Simulation summary

formula	symmetry	case	theory	remark	result
splitting of CH3NC(CH2)N* into CH2CN* and CH3N* on the RuAl(100) surface with aluminum as the outermost layer	-	-	optB88-vdW//rev-vdW-DF2	not checked against measurements	ΔEr (each adsorbed species calculated separately) 0.82 eV
wurtzite AlN(0001) slab between two MoSi2(110) contacts held at equal potential	-	8 cation planes thick, tetragonal MoSi2 strained to fit the film, abrupt single-domain model	LDA on r²SCAN+rVV10 geometries	the same calculation in HSE06 missed its lab check; an electrode reconstructed	electron barrier height for polarization directed away from the interface 2.40 eV; Schottky barrier for electrons ΦBn (P toward the contact) 2.34 eV; φBp at the interface where P points from the electrode into the film 1.92 eV; φBp at the interface where P points from the film into the electrode 1.98 eV
bixbyite indium oxide	-	F_i defect, charge 0, spin 1/2, about C1 symmetry, nucleus: In with 6 O at 2.11 to 2.24 Å, 4.64 Å from the atom with the most spin	PBEsol on HSE06 geometries	-	quadrupolar coupling constant CQ of ¹¹⁵In 106 MHz; Voronoi spin population of the atom 0.002 electrons
transition structure for the gas-phase conversion of CH3CH2SH and Si(OCH3)(OSiH3)3 into Si(OH)(OSiH3)3 and CH3CH2SCH3	-	singlet path; second reactant: a molecular model of a methoxy group; surface modeled: silica	ωB97X-D3(BJ)	-	imaginary frequency ν‡ (absolute value) 736 cm-1; q_Hirshfeld (first reactant fragment) -0.13 e
atomic H adsorbed on Co/Si-terminated CoSi(100) precovered with 3.8 CO per nm²	-	A = 1.56 nm²	rev-vdW-DF2	this method missed its lab check on clean surfaces	E_f [reference species: H2(g)] -0.19 eV
CuAl	C2/m	Mg on Cu's site, the 4i Cu site whose nearest neighbor is Al at 2.49 Å, cell with β = 125°	RPBE	not checked against measurements	defect formation energy relative to the lowest-energy Mg site at the Cu-rich limit where a native defect becomes spontaneous 1.10 eV; defect formation energy relative to the lowest-energy Mg site at the Al-rich limit where a native defect becomes spontaneous 0.30 eV; formation energy above that of the most favorable Mg site, for chemical potentials at the middle of their allowed range 0.70 eV
BMe3 adsorbed on bare C54-TiSi2(001)	-	associative (non-dissociative) adsorption at 0.64 nm⁻²	rev-vdW-DF2	not checked against measurements; the thin slab distorts; the surface is metastable, as it has a lower form; a bond of the surface opens	Ead (negative values indicate attraction to the surface) -0.98 eV
dissociation of adsorbed Mo(NH)F4 into adsorbed MoNF4 and H on Mo/N-terminated β-Mo2N(001)	-	-	rev-vdW-DF2	this method puts whole depositions too far uphill	ΔEr (each adsorbed species calculated separately) 0.20 eV
the gas-phase dissociative ionization e⁻ + C2H5 → CH3CH + H⁺ + 2 e⁻	-	parent molecule: ethyl radical	B2GP-PLYP-D3(BJ)//ωB97X-D3(BJ)	not checked against measurements; a ground state's spin is unsure	reaction threshold energy from thermochemistry at 0 K 18.11 eV
one Ir adatom at the A step of Rh(111), the step with a square microfacet	-	-	transition-state theory on PBEsol	the same calculation in r2SCAN+rVV10 missed its lab check on barriers; the adatom is metastable, as it's lower once it enters or rearranges the surface; the prefactor is assumed, and may be tenfold off	kex,down per path (T = 25 °C) 8.1e+08 s⁻¹; kex,down per path (T = 100 °C) 4e+09 s⁻¹; kex,down per path (T = 250 °C) 2.5e+10 s⁻¹; kex,down per path (T = 400 °C) 6.8e+10 s⁻¹
O in place of one Mo atom 1.2 Å below the Si-terminated hexagonal MoSi2(10-11) surface	-	O relaxes off the site	rev-vdW-DF2	-	perpendicular height of oxygen measured from the outermost atoms of the clean surface 0.33 Å; off-site displacement of O 1.97 Å; nearest-neighbor O–Si distance 1.70 Å; q_Bader(O) -1.57 e; greatest distance moved by a host atom 1.00 Å
RhCl(CO)2 + SiH(CH3)3 → RhH(CO)2 + SiCl(CH3)3 ligand-exchange transition state in the gas phase	-	singlet pathway, elementary step 1 of 2	ωB97X-D3(BJ)	-	Rh-Cl bond length (bond that breaks during the reaction) 2.31 Å; Mayer bond order (MBO) of the Rh–Cl bond cleaved during the reaction 0.81; Si-H bond length (bond that breaks during the reaction) 2.06 Å; Mayer bond order (MBO) of the Si–H bond cleaved during the reaction 0.20; d(Rh–H) for the bond formed by the reaction 1.58 Å; Mayer bond index of the Rh-H bond that the reaction creates 0.73
Gd-doped wurtzite Al0.75Sc0.25N with Gd on 2.08% of cation sites	-	zero stress, one Al35Sc12GdN48 special quasirandom structure (SQS), single-domain	HSE06	not checked against measurements	piezoelectric coefficient e33 2.23 C/m²; piezoelectric coefficient e31 -0.70 C/m²; piezoelectric coefficient e15 -0.29 C/m²; e31,f piezoelectric coefficient of a substrate-clamped film -1.86 C/m²
otherwise H-terminated GaN(0001)-(2×2) with N adatoms	-	reaction NH2* + H* → NH3(g) (recombinative desorption) at an adatom and the nearest rest atom (N-H and Ga-NH2), surface supercell of 1.05 nm²	RPBE//r²SCAN+rVV10	not checked against measurements	ΔE_rxn (separated products) 2.40 eV; energy of reaction to the adsorbed products (desorption not included) 1.49 eV; E_des of the gaseous product 0.91 eV
the gas-phase dissociative electron attachment e⁻ + Co(CO)2(NO)(NCMe) → Co(CO)2(NO)⁻ + MeCN	-	NCMe: acetonitrile	B2GP-PLYP-D3(BJ)//ωB97X-D3(BJ)	not checked against measurements	reaction threshold energy from thermochemistry at 0 K -0.58 eV
reaction SiHOCH(CH2N(CH3)2)(CH3)* → dmap* + SiH* on Ni/Si-terminated NiSi(010) (axes b < a < c)	-	dmap: 1-dimethylamino-2-propoxide	rev-vdW-DF2	not checked against measurements	ΔEr (each adsorbed species calculated separately) -0.45 eV
the fcc Cu(001) / bcc Mo(001) junction	-	listed from the bottom up, matched at 8:5 surface cells, strained by up to 0.8%, each crystal's close-packed rows turned from the last one's by 18°	r²SCAN	this method missed its lab check; an idealized interface; it has moments that may be an artifact	work of adhesion of Mo on Cu 3.38 J m-2
alpha-quartz SiO2	P3221	Al on Si's site next to As on Si's site, charge +1, spin 1/2, about C1 symmetry, nucleus: O with 2 Si at 1.59 to 1.63 Å, 2.58 Å from the atom with the most spin	r²SCAN on HSE06 geometries	HSE06, which gave the structure, may spread the hole too far; in a test radical the isotropic part was over 25% off the all-electron value	isotropic ¹⁷O HFCC -7.10 MHz; anisotropic ¹⁷O hyperfine coupling constant b (A∥ = a + 2b) -14.2 MHz
diamond cubic Si	Fd-3m	N on Si's site next to Se on Si's site, charge +1, atom: N with 3 Si at 1.83 to 1.84 Å, part of the defect	PBEsol ΔSCF on r²SCAN geometries	such values missed their lab check; one k-point can split like atoms by about 0.3 eV	ΔEB(N 1s) relative to N_Si (q = -1) 0.73 eV
breakdown of B2 already adsorbed on mixed aluminum/nickel-terminated NiAl(110) into 2 adsorbed boron atoms	-	-	optB88-vdW//rev-vdW-DF2	not checked against measurements; the surface itself rearranges	ΔEr (each adsorbed species calculated separately) 0.02 eV
In-Ga-Zn oxide (amorphous, 3:1:2 metal atomic ratio)	-	without defects	r²SCAN ΔSCF	such values missed their lab check; a learned potential made the glass	change in the mean binding-energy difference O 1s less Ga 2p (relative to crystalline β-Ga2O3, mean over 7 quenched samples) -0.39 eV; change in the mean binding-energy difference O 1s less Ga 2p (relative to crystalline β-Ga2O3, lowest of 7 quenched samples) -0.47 eV; change in the mean binding-energy difference O 1s less Ga 2p (relative to crystalline β-Ga2O3, highest of 7 quenched samples) -0.30 eV; 1-standard-deviation spread of the change in the mean oxygen 1s minus gallium 2p binding energy difference over 7 quenched samples 0.06 eV; change in the mean binding-energy difference O 1s less In 3d (relative to crystalline In2O3, mean over 7 quenched samples) 0.02 eV; change in the mean binding-energy difference O 1s less In 3d (relative to crystalline In2O3, lowest of 7 quenched samples) -0.05 eV
the gas-phase reaction Mg(SiH3)Cl → MgCl + SiH3	-	-	ωB97M-V//PBE0-D3(BJ) in PySCF	not checked against measurements	bond-breaking enthalpy at 298 K 255.7 kJ mol⁻¹
helium–magnesium neutral-atom pair in isolation	-	zero of energy at infinitely separated atoms, lowest electronic state obtained	scalar-relativistic r²SCAN	not checked against measurements	interaction energy ΔE_int at 0.05 Å 5043.3 eV; interaction energy ΔE_int at 0.07 Å 3249.6 eV; interaction energy ΔE_int at 0.1 Å 1966.9 eV; interaction energy ΔE_int at 0.125 Å 1396.2 eV; interaction energy ΔE_int at 0.15 Å 1032.3 eV; interaction energy ΔE_int at 0.2 Å 612.8 eV
reaction Ta((CH3)3CN)* → Ta(CH3C(CH2)(CH3)N)* + H* on Si-terminated TaSi2(10-12)	-	-	harmonic transition-state theory on r²SCAN+rVV10//rev-vdW-DF2	the same calculation in rev-vdW-DF2 missed its lab check on barriers; the barrier may be too low, as DFT didn't follow the whole path	200 °C forward rate constant, log10(k/s⁻¹) 3.3; 300 °C forward rate constant, log10(k/s⁻¹) 5.0; 400 °C forward rate constant, log10(k/s⁻¹) 6.2; base-10 logarithm of the per-site reverse rate constant in s⁻¹ at 300 °C and unit coverages 3.3
layered Ruddlesden-Popper perovskite Sr3Ti2O7	-	(001) thin film commensurately strained to SrRuO3, film space group I4/mmm	HSE06 on r²SCAN+rVV10 geometries	not checked against measurements	calculated band gap 3.44 eV
B2 ZnCu	-	-	r²SCAN+rVV10//rev-vdW-DF2	not checked against measurements; has imaginary modes	formation enthalpy at 298 K including harmonic vibrational contributions -0.113 eV per atom
HfO2 in the tetragonal P42/nmc structure with Sc replacing 6.25% of the cations, charge-balanced by vacancies on 1.56% of the O sites	-	film constrained in plane to the (111) net of the polar phase, biaxially strained by -2%, own lowest-energy orientation, alloy modeled by one Hf30Sc2O63 SQS	HSE06 on r²SCAN+rVV10 geometries	not checked against measurements; the tetragonal cell is distorted, and is tetragonal only on average	calculated band gap (counting any defect levels) 5.85 eV
tungsten disilicide (WSi2)	I4/mmm	free-standing [110] NW (diameter 1.65 nm), 72-atom W24Si48 repeat unit	r²SCAN	magnetic here, unlike the bulk, perhaps spuriously; functionals differ widely on its moments; its moments gain little, and may vanish with more k-points	max. site magnetic moment 0.28 Bohr magnetons; min. on-site moment μ_min (negative if antiparallel to μ_max) -0.01 Bohr magnetons; summed site magnetic moments Σm_i per 72-atom cell 1.20 Bohr magnetons
MoOCl4 adsorbed on Ru(0001) bearing a monolayer H overlayer in fcc hollows	-	associative (non-dissociative) adsorption at 0.99 nm⁻²	vdW-DF2	not checked against measurements	Ead (negative values indicate attraction to the surface) -0.84 eV
gaseous MoO2(NMe2)2	-	name: bis(dimethylamido)dioxomolybdenum	ωB97M-V//ωB97X-D3(BJ)	-	N 2p character of the vertically ionized orbital 74 %; H 1s character of the vertically ionized orbital 17 %; O 2p character of the vertically ionized orbital 4 %; rms radius of the hole orbital for vertical ionization 2.2 Å
Ge-alloyed polar Pca2₁ ZrO2 with Ge on 6.25% of cation sites	-	(001) epitaxial film, biaxial strain of +2%, alloy modelled by one Zr30Ge2O64 SQS, spatially uniform switching where the spacer layers turn polar and the polar layers turn into spacers	LDA	not checked against measurements	relative energy of the reversed state (initial state = 0, dopants not redistributed) 0.0 meV per formula unit; ½ΔP on switching, c-axis component 40.1 μC cm⁻²
Si2N2O	Cmc21	vacancy of N next to a vacancy of Si, charge 0, spin 1/2, about C1 symmetry, nucleus: O with 2 Si at 1.63 Å, 2.62 Å from the atom with the most spin	HSE06	-	isotropic ¹⁷O HFCC -7.17 MHz; anisotropic ¹⁷O hyperfine coupling constant b (A∥ = a + 2b) -7.66 MHz; oxygen-17 quadrupole coupling constant (QCC) -5.25 MHz; EFG asymmetry (Vxx − Vyy)/Vzz 0.18; Voronoi spin population of the atom 0.041 electrons; s-orbital spin population in the atom's PAW sphere 0.001 electrons